1. C in Fd-3m, Li on C's site: DFT-HSE06 d_min(Li–C), q = +1 1.72 angstrom, Δr(Li) from the lattice site, q = +1 0.47 angstrom, d_min(Li–C), q = 0 1.75 angstrom, Δr(Li) from the lattice site, q = 0 0.10 angstrom, d_min(Li–C), q = -1 1.68 angstrom, Δr(Li) from the lattice site, q = -1 0.14 angstrom
2. zinc blende silicon carbide, lithium dopant on a carbon site: DFT-HSE06 d_min(Li–C), q = 0 1.93 angstrom, Δr(Li) from the lattice site, q = 0 1.65 angstrom